With r²SCAN + spin-orbit coupling, we obtain for tetragonal Hf5MoFe4 [P4/mmm] a MAE/V of 0.87 MJ/m³ and a magneto-crystalline anisotropy energy E_MCA of 0.22 meV per magnetic atom.
With r²SCAN+rVV10 and r²SCAN, we obtain for trigonal Pb2Fe(CN)6 [P-3] a polaron mass for electrons of 7.7 m0.
Calculations on orthorhombic Au2SnTe3 [Imm2] with r²SCAN+rVV10 yield a V_zz(Au) of -6.70 ×10²¹ V/m², a η_Q(Au) of 0.84, a size of the Au NMR quadrupolar coupling C_Q of 88.6 MHz and a maximum gold nuclear quadrupole resonance (NQR) frequency of 49.2 MHz.
With r²SCAN with HSE06 band edges, we obtain for a Mn atom occupying a Zn lattice site in stannite-type Cu2ZnGeS4 (at the allowed chemical potentials that minimize its formation energy) a defect formation energy ΔH_D,q (q = 0, E_F = E_V) of 0.00 eV.